Co3Cr [I4/mmm, No. 139], (001) biaxial strain, ε = +1% / SevenNet-0 (machine-learned potential) / strain energy per atom 0.680 meV per atom / ⟨σ∥⟩ (tension positive) 0.991 GPa